Simulation summary

## B3O4F (space group #62)
r²SCAN results
cell volume per atom: 12 Å^3/atom

## AlCl2F (space group #71)
r2SCAN+rVV10 results
cell volume per atom: 18 Å^3/atom